Computed values

According to r2SCAN+rVV10, a neutral missing Ga atom (site 3 of 6) in AlGa6N7 (Cm) (vs. pure elements, 28 atoms/cell) has an energy of formation of 7.54 eV.
According to BEEF-vdW, a neutral Ag vacancy in Rb2AgCrCl6 (Fm-3m) (40-atom cell, from the pure elements) (remark: doubtful: it includes the strain energy of another functional's geometry) has an energy of formation of 0.67 eV.
At the hybrid DFT (HSE06) level, a neutral missing Te atom in Cs2TeCl4I2 (I4/mmm) (vs. pure elements, 36 atoms/cell) shows an energy of formation of 4.77 eV.
According to r2SCAN+rVV10, a neutral Sb-on-As antisite (site 1 of 4) in InGa6As4Sb3 (P1) (28-atom cell, from the pure elements) has an energy of formation of 0.45 eV.
At the DFT (r2SCAN) level, a neutral missing C atom (next to 6 V) in V2Ta3C5 (R-3m) (vs. pure elements, 40 atoms/cell) shows an energy of formation of -0.29 eV.
At the DFT (PBEsol) level, a neutral O vacancy (site 2 of 2) in Sn3O4 (Pbam) (42-atom cell, Sn-rich) shows an energy of formation of 1.39 eV.
At the DFT (r2SCAN) level, a neutral Ag antisite on the Sc site in Al2AgSc2 (P4/mbm) (vs. pure elements, 30 atoms/cell) shows an energy of formation of 1.36 eV.
At the DFT (PBEsol) level, a neutral missing N atom (site 10 of 16) in ordered Si1.25Ge1.75N4 (P1) (vs. pure elements, 28 atoms/cell) shows an energy of formation of 3.66 eV.